crystal	case	theory	remark	Zn 2p3/2 binding energy shift relative to the substrate peak [eV]
hydroxylated wurtzite ZnO(0001) (5.6 bridging OH/nm²)	surface Zn atom (bonded to 3 O, and to N of the adsorbate; 1.3 Å below the adsorbate-free surface's top heavy atom) beside reacted trisilylamine (split into H8NSi3 (on O and Zn) and H (on Zn)), surface coverage 0.92 nm⁻²	HSE06 ΔSCF on r2SCAN+rVV10 geometries	its lab check passed, but had no case like this; the slab has an unscreened polarization field; the slab's own field lowers the top's lines by roughly 0.2 eV against the substrate's; other products may be lower	0.43